First-principles data

crystal & symmetry & system & method & WF [eV] \\
\hline
V2W & - & thin (10-10)-oriented layer, about 11 Å thick ({211} on the underlying cubic axes), with Nb for the outermost V & hybrid DFT (HSE06) & 3.38 \\
tetragonal BaSr2Zn(110) surface & P4/mmm, #123 & 11.2 Å film & SOGGA & 2.51 \\
Ca2Pd6Si & R-3m & (0001) surface, 20.2 Å film & mBEEF & 4.46 \\
hexagonal YNb2B6(10-10) surface & P6/mmm, #191 & 9.4 Å film & HISS & 5.24 \\
Ti2Co & - & thin (001)-oriented layer, about 10 Å thick ({100} on the underlying cubic axes), with V for the outermost Ti & MS-PBEl & 3.80 \\
monoclinic Pd2InSb(001) surface & P21/c, #14 & 12.3 Å film & hybrid DFT (HSE06) & 4.38 \\
trigonal Ca2IrZn6(0001) surface & P-3m1, #164 & 11.9 Å film & DFT (LDA) & 3.18 \\
cubic Ir4InSe8(001) surface & F-43m, #216 & 15.9 Å film & DFT-PBEsol & 5.09 \\